Calculated properties

[r2SCAN] interstitial F in amorphous Ga-Zn oxide (Ga:Zn = 1:2), charge -1, as a fluoride ion, with F bonded to Ga at 1.96 Å, Zn at 2.05 Å, Zn at 2.42 Å (remark: a learned potential made the glass): highest local vibrational mode frequency of the defect (harmonic, frozen host) = 397 1/cm, Bader effective charge of that F = -0.80 e
[r2SCAN] interstitial N2 molecule in a-GaZnO with Ga:Zn = 2:1, net charge 0, intact N2 molecule, not metal-bound at either N (remark: a learned potential made the glass): highest local vibrational mode frequency of the defect (harmonic, frozen host) = 2400 1/cm